Calculated properties

- Pt3Se10SnZr (P3m1), at 1.5 GPa: LDA cell volume per atom 21 Å³ per atom